| compound | space group | method | plasma energy of the free electrons [eV] |
|---|---|---|---|
| AlPt₄La₂Si₃ | P-4m2 | r2SCAN, from the optical spectrum | 4.31 |